Calculated properties

Task: estimate the HSE06 result for In2GaAlN4 (P3m1).
Answer: lowest optical phonon at the zone centre (negative if imaginary) 71.78 cm⁻¹

Q: What does r2SCAN give for PtCoZnGa (F-43m) (remark: not the ground state)?
A: The formation energy is -0.4 eV/atom.